Calculated properties

MgNiF4 [Cmmm] by PET-OMat-S (machine-learned potential) (remark: without LO-TO splitting) => maximum zone-center phonon frequency (no LO-TO splitting) 501 cm⁻¹
lanthanum scandium iron oxide La2ScFeO6 [P-6m2] by hybrid DFT (HSE06) (remark: not the ground state) => net magnetic moment μ 0.50 Bohr magnetons per atom